DFT results

At the transition-state theory on r2SCAN+rVV10 level, the reaction C8H18O3P* + H2 → OctPO3H2 + H* at a full inhibitor layer of octylphosphonic acid (bound by OctPO3H2 + OH* → PC8H18O3* + H2O; 0.7 per nm²) on methylated a-SiO2 slab modeling SiOCH, bearing 2.8 Si-CH3 groups and 1.4 OH groups per nm² (1.45 nm² slab cell, gas phase at 10 Pa) (remark: this method missed its lab check on layers' densities and losses; crowded by its periodic images; one patch of a glass that a learned potential made; the slab may have a lower form) shows a log10 of the net rate per site in s⁻¹, ignoring competing reactions (150 °C) of -14.8, a log10 of the net rate per site in s⁻¹, ignoring competing reactions (250 °C) of -11.5, a log10 of the net rate per site in s⁻¹, ignoring competing reactions (350 °C) of -9.2 and a log10 of the net rate per site in s⁻¹, ignoring competing reactions (450 °C) of -7.5.